Computed values

MgRh$_{4}$Al$_{3}$ in P4/mmm, tetragonal, neutral helium interstitial (He$_\text{i}$), 32-site supercell
functional: r2SCAN
largest displacement magnitude among host-lattice atoms: 0.373 Å

MgSc2HfO6 in R3
functional: HSE06
calculated largest eigenvalue gap in the neighborhood of the Fermi level: 6.372 eV
calculated highest occupied to lowest unoccupied eigenvalue gap: 6.372 eV

ordered HfAs$_{0.5}$P$_{0.5}$ in R$\bar{3}$m, rhombohedral, tantalum dopant on a hafnium site (TaHf), 1 in every 32 substituted
functional: r2SCAN
a-axis length: 3.738 Å
lattice constant c: 18.55 Å
average nearest-neighbor distance at the 6-coordinate dopant site: 2.636 Å
atomic volume change ΔΩ/Ω$_{0}$: -0.312 %

Cu2ZnGeTe4 in I-4, Sn substituting for Zn, 1 in 4
functional: r2SCAN+rVV10
remark: doubtful
substitution energy: 1.77 eV

Pd8CuSi2 in Immm, (001) surface, 5.7 Å film
functional: PBEsol
work function φ: 5.25 eV

SrPd$_{2}$P$_{4}$ in I4/mmm, tetragonal
functional: PBEsol
cell volume per atom: 19.0 A^3/atom

Ba4Mg3Cd in Im-3m
functional: PBEsol
DOS within ~0.4 eV of E$_{F}$: 0.933 states/eV per atom
Voigt–Reuss–Hill shear modulus: 11.10 GPa
Young's modulus E in the Hill approximation: 27.88 GPa
highest phonon frequency at q = 0 for the cell used in the calculation: 160.8 cm⁻¹
mixing enthalpy with respect to Pmma BaMg and Pmma BaCd: 4.702 meV atom⁻¹
Poisson's ratio (Hill): 0.256

ordered SrMg$_{0.5}$Zn$_{0.5}$ in P4/mmm, tetragonal, (110) surface, film 11.0 angstroms in thickness
functional: r2SCAN
surface energy: 0.54 J/m2